DFT results

| Crystal | Symmetry | System | Theory | Remark | Energy of substitution [eV] |
|---|---|---|---|---|---|
| A15 Mo₃Si | - | Sn_Si center, 1 in 8 | DFT-PBEsol | - | 1.75 |
| ZnCePO | R3̄m, #166 | S_O center, 1 in 8 | DFT (r2SCAN) | doubtful: it includes the strain energy of another functional's geometry | 3.78 |
| Y3Pd8Au | Cm | Cu substituting for Pd (site 4 of 4), 1 in 24 | DFT (r2SCAN) | doubtful: the cells may differ in a second way, such as a distortion that only some of them made, so their differences needn't come from the stated change | 0.25 |
| Bi₂Sn₂KRb | P3m1, #156 | Te_Bi center (site 2 of 2), 1 in 8 | DFT (LDA) | doubtful: it includes the strain energy of another functional's geometry | -0.24 |